Computed values

Q: What does r2SCAN on r2SCAN+rVV10 geometries give for a C atom (in C5H3F6O2; bonded to H and 2 C) of reacted hexafluoroacetylacetone (enol) (turned into C5H3F6O2 (with H from the slab, on Si)) on Si(100)-(2×1) with the dangling bond of every dimer atom saturated by one H (coverage 0.85 per nm²) (remark: other products may be lower)?
A: The C Bader charge (ground state) is 0.18 e, the C Bader charge (core-hole state, incl. hole charge) is -1.23 e and the gain in QTAIM electron population of the adsorbate due to the core hole (exaggerates the charge transfer) is 0.10.

Q: What does r2SCAN with HSE06 band edges give for Ba_Al in 2H-AlN (in the growth that favours it most, with chemical potentials relative to the elements of -0.48 eV for Ba and -2.23 eV for Al) (remark: not converged with the cell's size; not checked against measurements)?
A: The E_form at the VBM (q = +2) is 4.20 eV, the E_form at the VBM (q = +1) is 5.05 eV, the E_form at the VBM (q = -1) is 7.67 eV and the formation energy with the Fermi level at midgap is 4.87 eV.

Task: estimate the DD-PBE0 on HSE06 geometries result for Si on Hf's site in HfO2 (space group Pca21) (charge -1, spin 1/2, about C1 symmetry, nucleus: O with 3 Hf at 2.06 to 2.12 Å, 2.79 Å from the atom with the most spin) (remark: the electron may be partly the host's own).
Answer: ¹⁷O hyperfine coupling (Axx + Ayy + Azz)/3 -24.0 MHz, ¹⁷O dipolar hyperfine coupling T (A∥ = a_iso + 2T) -3.55 MHz, electric quadrupole interaction constant eQV_zz/h of O-17 1.57 MHz and net unpaired spin inside the atomic Voronoi polyhedron 0.041 electrons

Task: estimate the RPBE//rev-vdW-DF2 result for CH3C(C)CH adsorbed on Ru(0001) with an O precoverage of 9.8 nm⁻² (1.02 nm² cell) (remark: the same calculation in rev-vdW-DF2 missed its lab check on clean surfaces).
Answer: formation energy w.r.t. CH4(g) + H2(g) 5.45 eV and shift in adsorption energy vs. the clean surface (positive if weaker) 1.15 eV

Task: estimate the r2SCAN result for S_i in beta-Si3N4 (in the lowest form on its migration path) (remark: not checked against measurements).
Answer: V_rel (q = 0) 4.8 Å^3

Q: What does LAK on r2SCAN geometries give for an O atom (bonded to 1 In and 3 Zn at 1.93 to 2.33 Å) in amorphous InGaZnO4 (defect-free, quenched sample 5) (remark: such values missed their lab check; a learned potential made the glass)?
A: The C_Q(¹⁷O) is 2.71 MHz.

Q: What does r2SCAN give for As_Ga in cubic GaAs (net spin 0 μB at charge +2 and 1 μB at charge +1) (remark: from an extrapolated curve; such barriers missed their lab check, and real ones can be far lower)?
A: The height of the crossing point above the initial-state minimum in the configuration coordinate diagram, electron capture at q = +2 is 0.61 eV.

Q: What does PBEsol ΔSCF on r2SCAN+rVV10 geometries give for an I atom (bonded to C) of gaseous iodomethane (CH3I) (isolated molecule)?
A: The I 3d5/2 core-electron binding energy (CEBE) relative to vacuum after calibration to a single measured line is 626.76 eV and the I 3d5/2 binding energy shift relative to I bonded to H in gas-phase HI is -0.80 eV.

Q: What does PBEsol + transition-state theory with r2SCAN vibrations give for V_Al in Al2Sc (space group Fd-3m, no. 227) (remark: the same calculation in r2SCAN missed its lab check on diffusion in compounds)?
A: The base-10 logarithm of the defect diffusivity in cm²/s at 300 °C is -6.4.

Task: estimate the LAK on r2SCAN geometries result for an In atom (bonded to 5 O; 3.97 Å from the defect) at an O vacancy holding two H (charge +2; as one H on metal and a hydroxyl; the missing O was bonded to 2 Ga and 1 Zn; nearest metals Ga at 1.8 Å, Ga at 1.9 Å, Zn at 2.1 Å, Ga at 2.5 Å and Ga at 3.7 Å) in amorphous oxide with a metal composition of In:Ga:Zn = 2:1:1 (remark: such values missed their lab check, which had only other elements; a learned potential made the glass).
Answer: quadrupole coupling constant C_Q of ¹¹⁵In 235 MHz

Task: estimate the r2SCAN + one-dimensional multiphonon theory with HSE06 coupling result for P_Si in α-quartz SiO2 (net spin 1 μB at charge 0 and 0 μB at charge -1, in a metastable form at charge 0) (remark: one charge is never the lowest (negative U); one vibration describes it poorly; other routes probably dominate; depends on where the coupling is taken; such values missed their lab check badly, and real capture can be far faster).
Answer: hole capture cross-section σp at room temperature via direct multiphonon emission, defect charge q = -1 before capture 6.1e-17 cm²

Task: estimate the HSE06 on r2SCAN+rVV10 geometries result for anatase TiO2 ((101) film at -3% biaxial strain, space group C2/m) (remark: not checked against measurements).
Answer: calculated band gap 3.78 eV